Calculations on a surface Ta atom (bonded to 3 N, and to Cl and Hf of the adsorbate; 0.1 Å above the adsorbate-free surface's top heavy atom) beside reacted HfCl4 (split into Cl2Hf (on Ta) and 2 × Cl (on Ta)) on bare θ-TaN(0001), ending in Ta (adsorbate coverage of 1.12 per nm²) with PBEsol ΔSCF on r²SCAN+rVV10 geometries (remark: its lab check passed, but had no case like this; the surface is metastable, as it has a lower form; other products may be lower) yield a core-level Ta 4f7/2 binding-energy shift (relative to the substrate's own line) of -0.46 eV.